First-principles data

r2SCAN predicts that La6Pd13Zn4 [Im-3m] has an average on-site harmonic force constant for lanthanum of 86 N/m, an average on-site harmonic force constant for palladium of 84 N/m and an average on-site harmonic force constant for zinc of 78 N/m.
r2SCAN predicts that Na2PtTeO6 [P-31c] has an average on-site harmonic force constant for sodium of 61 N/m, an average on-site harmonic force constant for platinum of 730 N/m, an average on-site harmonic force constant for tellurium of 661 N/m and an average on-site harmonic force constant for oxygen of 237 N/m.
r2SCAN predicts that silver metavanadate [R-3] has an average on-site harmonic force constant for silver of 65 N/m, an average on-site harmonic force constant for vanadium of 482 N/m and an average on-site harmonic force constant for oxygen of 211 N/m.
r2SCAN predicts that MnPt [P4/mmm] has an average on-site harmonic force constant for manganese of 134 N/m and an average on-site harmonic force constant for platinum of 165 N/m.
r²SCAN+rVV10 predicts that K2PrBr5 [Pnma] has an average on-site harmonic force constant for potassium of 27 N/m, an average on-site harmonic force constant for praseodymium of 128 N/m and an average on-site harmonic force constant for bromine of 51 N/m.
r2SCAN gives PdRuF6 [R-3] an average on-site harmonic force constant for palladium of 205 N/m, an average on-site harmonic force constant for ruthenium of 677 N/m and an average on-site harmonic force constant for fluorine of 139 N/m.
r2SCAN predicts that La2OSeF2 [P63/m] has an average on-site harmonic force constant for lanthanum of 175 N/m, an average on-site harmonic force constant for oxygen of 126 N/m, an average on-site harmonic force constant for selenium of 84 N/m and an average on-site harmonic force constant for fluorine of 79 N/m.
r2SCAN gives zinc orthostannate [P4122] an average on-site harmonic force constant for zinc of 150 N/m, an average on-site harmonic force constant for tin of 438 N/m and an average on-site harmonic force constant for oxygen of 206 N/m.
r²SCAN+U gives Cr4V2O9 [P-3c1] an average on-site harmonic force constant for chromium of 337 N/m, an average on-site harmonic force constant for vanadium of 310 N/m and an average on-site harmonic force constant for oxygen of 230 N/m.
r²SCAN+rVV10 predicts that HoAgTe2 [P-421m] has an average on-site harmonic force constant for silver of 36 N/m, an average on-site harmonic force constant for holmium of 98 N/m and an average on-site harmonic force constant for tellurium of 96 N/m.
r²SCAN+rVV10 gives K3BAs2 [C2/c] an average on-site harmonic force constant for potassium of 27 N/m, an average on-site harmonic force constant for boron of 252 N/m and an average on-site harmonic force constant for arsenic of 144 N/m.
r²SCAN+rVV10 gives BaCuSb [P63/mmc] an average on-site harmonic force constant for barium of 62 N/m, an average on-site harmonic force constant for copper of 59 N/m and an average on-site harmonic force constant for antimony of 102 N/m.